Calculated properties

a shorted capacitor of tetragonal (P4mm) PbTiO3 (001) between Ru(0001) electrodes, 11 cation planes thick, ending in TiO2, hcp Ru strained to fit the film, abrupt single-domain model by PBEsol on r2SCAN+rVV10 geometries (remark: not checked against measurements; a band edge is near the Fermi level in r2SCAN+rVV10, so carriers may spill into the film) → internal electric field along the film normal (positive along the polarization) -0.6 MV/cm
cluster of 3 Mg atoms on adsorbate-free Ge(100) in the p(2×2) buckled-dimer reconstruction, lowest-energy structure found, unreacted with the surface by r2SCAN+rVV10 (remark: this method missed its lab check; may include a change of the surface itself; a much lower form may have been missed; the heaped form may be barely stable, or a saddle; the flat form isn't level) → energy gain per atom on clustering of isolated adatoms (positive if clustering is favorable) 0.08 eV, reaction energy for cluster(N) → cluster(N−1) + isolated adatom, all adsorbed 0.16 eV, energy per metal atom referenced to the bulk phase of the metal -0.20 eV, cohesive energy per atom of the adsorbed cluster, including its bonding to the surface, vs. free atoms (positive = bound) 2.01 eV
Si-N bond breaking by H2O in the water-solvated SiF$_{3}$-NHSi(CH$_{3}$)$_{3}$ cluster model of SiCN, 3 additional explicit water molecules, pure water, associative mechanism by ωB97M-V/C-PCM//B3LYP-D4 (remark: this method missed its lab check; rough, as its top isn't a saddle; ωB97M-V's Si-N barriers are far below those from measured etch rates) → Gibbs free energy barrier at 25 °C (largest rise from the reactants or any preceding minimum) 37.2 kJ/mol, log10(k$_{Eyring}$/s⁻¹) per bond at 25 °C in pure water 6.3
hydroxylated α-cristobalite SiO$_{2}$(101) (single silanols, 4.9 OH/nm²), band of the antisymmetric Hf-Cl stretch of Cl bonded to Hf (mixed with the skeletal bend at Si bonded to four O; 2 modes per cell) at the reacting site after the step Si-O-H* + HfCl4 → Si-O-HfCl3* + HCl (earlier: SiCl4 binds at O-H and loses Cl as HCl, then H2O replaces the grafted group's Cl with OH, releasing HCl (three times)), lateral cell size 1.6 nm² by PBEsol (remark: not checked against measurements; the product may have lower forms; less sure, as it couples to atoms that were held; rough, from few k-points) → integrated IR absorption intensity per cell, summed over both in-plane polarisations 120 km/mol
Br-doped 2H-WSe$_{2}$ (P63/mmc) with 2.08% of Se sites substituted (6.7×10²⁰ cm⁻³), ordered uncharged dopants in a bulk layered crystal, r2SCAN+rVV10-optimized lattice of the undoped material, spin-orbit effects ignored by r2SCAN on r2SCAN+rVV10 geometries (remark: not checked against measurements; one dopant per cell can't show mixed charge states) → free electrons per dopant 1
solid C6H14S2Te (SMILES CC(C)S[Te]SC(C)C), molecular crystal, space group P-1, 2 formula units per primitive cell by rev-vdW-DF2 (remark: this method missed its lab check on differences between like compounds; probably too high, as the crystal has no thermal expansion or disorder) → sublimation entropy ΔS$_{sub}$ at 298 K and 1 bar 217 J/(mol K)
planar-constrained hexagonal h-AlN with 8.33% of the cations replaced by Ga and 8.33% by Lu, σ = 0, single SQS configuration, Al$_{40}$Ga$_{4}$Lu$_{4}$N$_{48}$ by r²SCAN (remark: the same calculation in HSE06 missed its lab check) → theoretical band gap (counting any defect levels) 3.29 eV
excess Re atom in non-crystalline Ni$_{60}$Nb$_{40}$, initial guess: largest voids, structure relaxed, mean across sites by RPBE on r2SCAN geometries (remark: the same calculation in r2SCAN missed its lab check; a learned potential made the glass; single hops understate the barrier to diffusion) → smallest single-jump activation barrier 1.54 eV
cubic yttrium oxide, zirconium incorporated on the yttrium sublattice paired with aluminum incorporated on the yttrium sublattice ($\mathrm{Zr_{Y}}$–$\mathrm{Al_{Y}}$), minimum-energy configuration at every charge state by HSE06 (remark: its two charges lie on unlike sites or axes; not checked against measurements) → (+2/+1) defect level above the top of the valence band 0.69 eV, pressure coefficient of the (+2/+1) charge transition level with respect to the valence band edge 15 meV/GPa, d[E$_{C}$ − ε(+2/+1)]/dP 14 meV/GPa
amorphous multicomponent oxide with In, Ga and Zn cations in a mole ratio of 10:1:1, O atom (neighbours Ga at 1.89 Å (which has 4 O), In at 2.19 Å (5 O), In at 2.20 Å (5 O), In at 2.51 Å (6 O)), defect-free, melt-quenched sample 5, broadened by 1 eV, energy scale aligned to the experimental peak of ZnO by r2SCAN with a full core hole (remark: not checked against measurements; a learned potential made the glass) → cross section at the 1st of 4 maxima in the O K-edge NEXAFS spectrum 0.90 Mb, O K-edge XAS peak cross-section (peak 2 of 4) 1.03 Mb, oxygen K-edge X-ray absorption cross section at peak 3 of 4 0.86 Mb, O K-edge absorption cross section at the 4th of 4 peaks 0.35 Mb
amorphous multicomponent oxide with In, Ga and Zn cations in a mole ratio of 5:1:3, O atom (bonded to 2 In and 1 Ga at 1.87 to 2.13 Å), pristine, quenched model 5 by HSE06 on r2SCAN geometries (remark: such values missed their lab check; a learned potential made the glass) → ¹⁷O C_Q 4.91 MHz
zircon-type hafnium silicate, phosphorus incorporated on the silicon sublattice paired with lanthanum incorporated on the hafnium sublattice ($\mathrm{P_{Si}}$–$\mathrm{La_{Hf}}$), charge -1, spin 1/2, about C1 symmetry, nucleus: Si with 4 O at 1.62 to 1.63 Å, 3.29 Å from the atom with the most spin by HSE06 (remark: this charge is never the stable one; the isotropic part lacks core polarization) → eigenvalue of A(²⁹Si) closest to zero 0.98 MHz, middle principal silicon-29 HFC value by magnitude 2.94 MHz, silicon-29 hyperfine interaction along the principal axis of strongest coupling 3.04 MHz